Q: What does PBEsol ΔSCF on r2SCAN+rVV10 geometries give for a surface In atom (bonded to 4 O, and to 2 F of the adsorbate; 1.3 Å below the adsorbate-free surface's top heavy atom) beside intact adsorbed WF6 on amorphous InGaZnO4 with 6.9 OH per nm² (coverage 0.86 per nm²) (remark: its lab check passed, but had no case like this; one small patch, and a learned potential made the glass; the surface is metastable, as it has a lower form; a bond of the surface opens)?
A: The In 3d5/2 CLS relative to the substrate component is 0.75 eV.

Q: What does HSE06 ΔSCF on r2SCAN+rVV10 geometries give for a surface In atom (bonded to 5 O, and to N of the adsorbate; 1.2 Å below the adsorbate-free surface's top heavy atom) beside the adsorbed product of the step OH* + aniline → NHPh* + H2O on hydroxylated bixbyite In2O3(111) surface with 3.4 bridging OH groups per nm² (coverage 0.56 per nm²) (remark: the product may have lower forms)?
A: The In 3d5/2 CLS relative to the substrate component is 0.12 eV.